DFT results

Within r2SCAN+rVV10, orthorhombic Au₃SnBi₂ in Cmcm, No. 63 is found to have a density of 12.81 g/cm³, an energy above competing phases of -2 meV/atom, a cohesive energy of 3.38 eV/atom and a states at Fermi level of 0.39 per eV per atom.
B1-MoN in Fm3̄m, No. 225 (non-spin-polarized) was studied in r²SCAN, where its density equals 9.04 g/cm³, its cohesive energy equals 5.29 eV/atom and its states at Fermi level equals 0.854 per eV per atom. Experiment gives MoN (hexagonal) a density of 9.18 g/cm³ (theoretical (full) density).
monoclinic Pb₆Se₅ in C2/m, No. 12 was studied in r2SCAN+rVV10, where its density equals 8.28 g/cm³, its energy above competing phases equals 110 meV/atom, its cohesive energy equals 3.42 eV/atom and its states at Fermi level equals 0.08 per eV per atom.
Within r2SCAN+rVV10, triclinic TiMo₃Sb₄O₄F₃₆ in P1, No. 1 is found to have a density of 3.85 g/cm³, an energy above competing phases of 62 meV/atom and a cohesive energy of 4.15 eV/atom.
Within r2SCAN+rVV10, KAlMo2O8 in P-3m1 is found to have a density of 3.52 g/cm³, an energy above competing phases of -7 meV/atom and a cohesive energy of 5.72 eV/atom. Experiment gives it a density of 3.42 g/cm³ (directly measured density).
rhombohedral CsCeS₂ in R3̄m, No. 166 was studied in r²SCAN, where its density equals 4.36 g/cm³, its energy above competing phases equals -138 meV/atom and its cohesive energy equals 4.77 eV/atom.
cubic ordered Ga₀.₈₇₅Al₀.₁₂₅P in F4̄3m, No. 216 was studied in r²SCAN, where its density equals 3.90 g/cm³, its energy above competing phases equals 2 meV/atom and its cohesive energy equals 3.71 eV/atom.
sulvanite Cu₃NbTe₄ was studied in r²SCAN, where its density equals 6.21 g/cm³, its energy above competing phases equals -102 meV/atom and its cohesive energy equals 3.76 eV/atom.
Within r²SCAN, Ca3CePt4 in Pm is found to have a density of 9.36 g/cm³, an energy above competing phases of -9 meV/atom, a cohesive energy of 5.17 eV/atom and a states at Fermi level of 0.45 per eV per atom.
Within r²SCAN, hexagonal Zr₃₆F in P6̄m2, No. 187 (non-spin-polarized) is found to have a density of 6.41 g/cm³, a cohesive energy of 5.65 eV/atom and a states at Fermi level of 0.769 per eV per atom.
Within r²SCAN, rhombohedral SmTh₃N₄ in R3̄m, No. 166 is found to have a density of 11.00 g/cm³, an energy above competing phases of 5 meV/atom and a states at Fermi level of 0.35 per eV per atom.
hexagonal LaNiP in P6₃/mmc, No. 194 was studied in r²SCAN, where its density equals 6.60 g/cm³, its energy above competing phases equals 11 meV/atom, its cohesive energy equals 5.25 eV/atom and its states at Fermi level equals 0.51 per eV per atom.